Simulation summary

AlCu3Ca2Ge4 (space group P-4m2), neutral Ge-on-Cu antisite (8-fold site), 30-atom host supercell, chemical potentials taken from the elemental phases
functional: GGA-PBEsol
defect formation energy: 1.00 eV

SnHgSe (space group Cmme), neutral Sn monovacancy, 24-atom host supercell, chemical potentials taken from the elemental phases
functional: HSE
remark: doubtful: it includes the strain energy of another functional's geometry
defect formation energy: 0.76 eV